PBEsol at r2SCAN's lattice run on monoclinic ZrO2 [P21/c], interstitial N, charge +3, C1 symmetry, local vibrational mode: the 2nd highest of 3, mainly a stretch of O-N (remark: its lab check passed, but had no case like this) finished: harmonic vibrational wavenumber = 1193 1/cm